formula; space group; case; theory; remark; E_surf [J m-2]
TaRhGe(112); No. 62; -; r²SCAN; -; 2.0
YHf3Ir2(100); No. 227; -; r²SCAN; -; 1.7
CsRb7Na16Sb8Se32; I-42m; (101) surface; r²SCAN; may be polar; 0.4
chalcopyrite ZnGeAs2(101); -; -; r²SCAN; -; 0.8
TlSb(60-1); No. 12; -; RPBE; -; 0.0
Sr23PdNb4O32; Cm; (10-1) surface; r²SCAN; may be polar; 0.7
Sn2NbSb(PO4)6(10-14); No. 146; -; r²SCAN; may be polar; 1.4
Ni2Te4I(0001); No. 166; nonmagnetic calculation; r²SCAN+rVV10; -; 0.3
Cs2RbYF6(111); No. 225; same orientation, cut at a different position; r²SCAN; perhaps lowered by a distortion; 0.6
Mg4Mo2O9(10-2); No. 15; -; r²SCAN; -; 0.9
Ba2BiNbO6; R-3; (11-20) surface; r²SCAN; -; 0.5
VNi15Sn4(115); No. 123; nonmagnetic calculation; r²SCAN; -; 1.7
Ta3Al2N; P4132; (210) surface; r²SCAN+rVV10; -; 2.8
hexagonal Ta2N(20-21); No. 162; -; r²SCAN+rVV10; -; 3.3
Sr3Cu4Ge4; Immm; (114) surface; r²SCAN; -; 0.8
Ca3CuAg(010); No. 26; -; r²SCAN+rVV10; -; 0.8
MgZr8(331); No. 63; -; r²SCAN; -; 1.6
Ba3Ag4Cd4; Immm; (411) surface; r²SCAN; -; 0.5
MnAl2Si(001); No. 102; nonmagnetic calculation; r²SCAN; may be polar; 1.8
NbSe3(001); No. 11; -; r²SCAN+rVV10; -; 0.2
CuCdInSe3(105); No. 122; -; r²SCAN+rVV10; -; 0.6
B2AsP(110); No. 122; -; r²SCAN; -; 1.8
TlAuBr3(001); No. 36; -; r²SCAN+rVV10; -; 0.2
CdPdAs4O12(0001); No. 162; -; r²SCAN; may be polar; 1.6
brownmillerite-type Ca2MnAlO5(010); -; -; r²SCAN; -; 1.4
BePbP2(100); No. 122; -; r²SCAN; -; 0.7
Sm2Ru5Ga9(112); No. 139; -; r²SCAN; -; 1.5
FeSi-type RuGe(111); -; -; r²SCAN; may be polar; 1.9
PbSi15F64; P-43m; (110) surface; r²SCAN+rVV10; -; 0.1
ordered CdGeAs0.5P1.5(201); No. 5; -; r²SCAN+rVV10; -; 0.8
Fe2Co5Ge; Pbam; (201) surface; r²SCAN; -; 2.1
fcc Pr(111); No. 225; -; r²SCAN; -; 0.8